| Compound | Case | Theory | Remark | Result |
|---|---|---|---|---|
| V_N near the Si3N4/GaN interface on the polar faces of GaN | 1.4-Å depth in GaN relative to interface 1, (0001) (Ga-polar) GaN face adjoining Si3N4, bonded to 4 Ga atoms | HSE | one site in one model; a metastable level; this method missed its lab check | ε(+3/+2) − E_VBM, GaN 0.53 eV; depth of the (+3/+2) level below the GaN conduction band minimum 2.68 eV; thermodynamic charge-state transition energy (+3/+2) measured from the valence band top of amorphous Si3N4 -0.01 eV; (+3/+2) charge transition level below the CBM of amorphous Si3N4 4.45 eV; ε(+2/+1) − E_VBM, GaN 0.36 eV; depth of the (+2/+1) level below the GaN conduction band minimum 2.85 eV |
| interstitial H in the near-interface region of the Al2O3/GaN(0001) system | Al2O3 on N-face GaN(000-1), interface 2, 3.5 Å deep in the GaN, 1 N neighbours for q = +1, 3 Ga for q = -1 | HSE | one site in one model; its depth differs with its charge; this method missed its lab check | ε(+1/-1) − E_VBM, GaN 3.01 eV; depth of the (+1/-1) level below the GaN conduction band minimum 0.20 eV; thermodynamic charge-state transition energy (+1/-1) measured from the valence band top of amorphous Al2O3 4.49 eV; (+1/-1) charge transition level below the CBM of amorphous Al2O3 0.95 eV |
| an O vacancy near the interface of SiO2 on the polar faces of GaN | 0.7 Å into the amorphous SiO2 from interface 1, the Ga face, (0001), of GaN against SiO2 | r²SCAN | one site in one model; the same calculation in HSE06 missed its lab check | ε(+2/0) − E_VBM, GaN 1.18 eV |
| interstitial H near the interface of pseudomorphic Al0.25Ga0.75N on GaN(0001) | 0.1 Å into the Al0.25Ga0.75N from interface 2, the N face, (000-1), of GaN against Al0.25Ga0.75N, bonded to 1 Ga + 1 N at charge +1, bonded to 1 Al + 2 Ga at charge -1 | HSE | one site in one model; its depth differs with its charge; this method missed its lab check | ε(+1/-1) − E_VBM, GaN 2.76 eV; depth of the (+1/-1) level below the GaN conduction band minimum 0.46 eV; ε(+1/-1) − E_VBM, Al0.25Ga0.75N 2.97 eV; depth of the (+1/-1) level below the Al0.25Ga0.75N conduction band minimum 0.75 eV |